DFT results

| compound | symmetry | case | functional | result |
|---|---|---|---|---|
| Au8Mn3Cu | C2/m | - | HSE06 hybrid DFT | magnetization M 1.12 Bohr magnetons per atom |
| 2H-vanadium ditelluride | #194 | in the MoTe2 lattice | rVV10 | density of states within about 0.2 eV of the Fermi energy 0.245 states/eV per atom; spin polarization near the Fermi level -2.94 %; max. atomic spin moment ms 1.019 μ_B |